compound	space group	theory	result
Ba3SeS2	Immm	r2SCAN+rVV10	mean Bader atomic volume of barium 28.0 Å^3; mean Bader atomic volume of selenium 42.1 Å^3; mean Bader atomic volume of sulfur 38.2 Å^3
Fr<sub>2</sub>LuInI<sub>6</sub>	No. 225	r2SCAN+rVV10	m<sub>e</sub>* (DOS) 0.99 m_0; effective conduction band density of states (300 K) 2.5e+19 cm^-3; ΔE to next CB 0.36 eV; effective mass of holes 0.58 m_0; hole DOS effective mass 1.4 m_0; valence band effective density of states N<sub>v</sub> at 300 K 4.3e+19 cm^-3
ZnInAlTe<sub>4</sub>	No. 82	r2SCAN+rVV10	ΔE<sub>f</sub> -0.51 eV/atom
Ba6Ge2I3Cl	C2/m	r2SCAN+rVV10	Ba–Ge nearest-neighbor distance 3.05 Å; Ba–Cl nearest-neighbor distance 3.32 Å; Ba–I nearest-neighbor distance 3.63 Å
Tl2AgICl4	P2/m	r2SCAN+rVV10 shifted to the HSE06 gap	zero-frequency electronic refractive index 2.27; high-frequency relative permittivity 5.13; n at 589 nm 2.43; Δn(λ → ∞) 0.687; 589 nm birefringence 0.923; threshold energy for direct absorption of 1 per micrometer 2.64 eV
MgZrNi<sub>2</sub>	No. 123	DFT (r2SCAN)	plasma energy ħω_p 5.37 eV; √⟨v_F²⟩ 5.13 ×10⁵ m/s; ρ<sub>0</sub> × λ 9.00 ×10⁻¹⁶ Ω m²; smallest principal plasma frequency 5.27 eV; maximum Drude plasma frequency 5.55 eV; product of bulk resistivity and mean free path (ρ<sub>0λ</sub>) along the optimal axis 7.92 ×10⁻¹⁶ Ω m²
CrSb3(PO4)6	R3	r2SCAN+U shifted to the HSE06 gap	threshold energy for direct absorption of 1 per micrometer 4.80 eV; theoretical onset energy in excess of the band gap E<sub>g</sub> 0.70 eV; threshold energy for direct absorption of 10 per micrometer 6.07 eV; α at 589 nm (direct transitions only) 0.00 per μm; theoretical maximum power conversion efficiency of a 0.5 μm thick solar cell from direct absorption 0.0 %
Na<sub>2</sub>RhO<sub>3</sub>	No. 12	DFT (r2SCAN)	Rh–O nearest-neighbor distance 2.02 Å; Na–O nearest-neighbor distance 2.24 Å